DFT results

## As1 Au1 Te1 [Pnma], (110)-oriented surface, film thickness 8.5 Å
GGA-PBEsol results
calculated electronic band gap: 0.0 eV

## Cd2 Hg1 Mg2 S4 Se1 [Imm2]
LDA results
calculated electronic band gap: 0.0 eV

## hexagonal Gd₂O₃ [P-3m1], (0001)-oriented surface, film thickness 11.7 Å
GGA-PBEsol results
calculated electronic band gap: 3.0 eV
lab value: bulk Gd2O3 (Ia-3): band gap 5.2 eV

## Bi1 O3 Sr1 [R-3]
LDA results
calculated electronic band gap: 0.5 eV

## TaMo3 [C2/m]
vdW-DF3-opt2 results
calculated electronic band gap: 0.0 eV

## MgCdZn2Se4 [Cm]
HSE results
calculated electronic band gap: 2.0 eV

## Ca3Sn [P63/m]
HSE results
calculated electronic band gap: 0.0 eV

## Ta1 W1 [Fd-3m]
HSE results
calculated electronic band gap: 0.0 eV